DFT results

When the Si_2O≡Si• dangling bond with added SH, near the HfSiO₄/Si(001) interface (d = 0.6 Å into Si, interface 2: lower Si(001)/HfSiO₄) is calculated with HSE06 (remark: one site in one model; the site was built around H, so may be tight; a lower structure may be missing; not checked against measurements), the passivation reaction energy (negative if exothermic) exchanging atoms with orthorhombic S8 and H2 molecules (Fermi level at mid-gap of Si) is -1.33 eV and the passivation reaction energy (negative if exothermic) from H2S, releasing 1/2 H2 (Fermi level at mid-gap of Si) is -0.91 eV.

When an As dangling bond (backed by one As, one Ga and one In) with added SH near the interface of Al2O3 on As-terminated In0.5Ga0.5As(001) (0.9 Å into the In0.5Ga0.5As from interface 1, the upper As-terminated (001) face of In0.5Ga0.5As against Al2O3) is calculated with HSE06 (remark: one site in one model; the site was built around H, so may be tight; a lower structure may be missing; the passivant also bonds to other atoms; not checked against measurements), the passivation reaction energy (negative if exothermic) exchanging atoms with orthorhombic S8 and H2 molecules (Fermi level at mid-gap of In0.5Ga0.5As) is -0.69 eV and the passivation reaction energy (negative if exothermic) from H2S, releasing 1/2 H2 (Fermi level at mid-gap of In0.5Ga0.5As) is -0.26 eV.